cubic Na<sub>2</sub>LiNiH<sub>6</sub> [Fm-3m, No. 225] by PBEsol+DMFT → calculated band gap 0.00 eV
rhombohedral CdZn<sub>4</sub>Se<sub>4</sub>Te [R3m, No. 160], +1% equibiaxial strain in (0001) by BEEF-vdW → calculated band gap 0.00 eV